First-principles data

formula & symmetry & theory & remark & magnetic moment [μB/atom] \\
\hline
AgCaPO4 & P3m1, #156 & r2SCAN+rVV10 & - & 0.00 \\
intermetallic Li4ScCoSn2 & R3m, #160 & r2SCAN meta-GGA & - & 0.00 \\
intermetallic Sm5CuBi3 & P63/mcm, #193 & r2SCAN meta-GGA & 4f moments left out; the magnetic order is undecided & 0.04 \\
LiAuSb & F-43m & DFT (PBE) & - & 0.00 \\
silver chloride (AgCl3) & P-421m, #113 & DFT (PBE) & - & 0.00 \\
sodium iron zinc arsenide (NaFe2Zn2As3) & P2/c, #13 & r2SCAN meta-GGA & - & 0.00 \\
barium magnesium rhenium oxide (Ba3MgRe2O9) & P-3m1, #164 & r2SCAN meta-GGA & - & 0.00 \\
Zr2FeH3 & P63/mmc & r2SCAN meta-GGA & - & 0.21 \\
PtO & P42/mmc & r2SCAN meta-GGA & - & 0.00 \\
lithium beryllium bromide (Li2BeBr4) & P-3m1, #164 & r2SCAN+rVV10 & - & 0.00 \\
C4N4S4 & P-1, #2 & r2SCAN+D4 & - & 0.00 \\
MnO(OH) & P1, #1 & r2SCAN+U+rVV10 & the magnetic order is undecided & 1.00 \\
intermetallic Ti3Al4 & P-6m2, #187 & r2SCAN meta-GGA & - & 0.00 \\
manganese palladium oxide (MnPdO4) & P21/c, #14 & r2SCAN+U+rVV10 & - & 0.00 \\
hexagonal BaTiO3 & P63/mmc, #194 & HSE06 hybrid DFT & - & 0.00 \\
RbLuO2 & P63/mmc & DFT (PBE) & - & 0.00 \\